According to PBEsol on HSE06 geometries, a gallium-on-arsenic antisite defect next to a boron-on-gallium substitution in zinc blende GaAs (charge +1, spin 1/2, about Cs symmetry, nucleus: As with 4 Ga at 2.44 to 2.47 Å, 4.04 Å from the atom with the most spin, mean of 2 alike) (remark: probably depends on the cell's size; the isotropic part lacks core polarization; in a test radical the isotropic part was over 25% off the all-electron value) has an isotropic ⁷⁵As hyperfine coupling a of 34.6 MHz and an axial ⁷⁵As hyperfine coupling b (A∥ = a + 2b) of 23.8 MHz.